Crystal & Symmetry & Method & Bulk modulus K [GPa] \\
\hline
V2CN & P-6m2 & DFT-PBEsol & 273 \\
CaRhCoP$_2$ (calcium rhodium cobalt phosphide) & I$\bar{4}$m2, No. 119 & MACE-MPA-0 (machine-learned potential) & 107 \\
Cd4ZnSeTe4 & R3m & Stillinger-Weber (force field) & 47 \\
GeSi$_{11}$ & Pmm2, No. 25 & DFT-r2SCAN & 95 \\
BaPtSe6 & P-1 & DFT-PBEsol & 22 \\
K2TaNbO6 & R3m & DFT-PBEsol & 158 \\
Ga4B3P7 & R3m & PET-OMAD-S (machine-learned potential) & 104 \\
Sr2NiAl2Ga & P-6m2 & MACE-MPA-0 (machine-learned potential) & 44 \\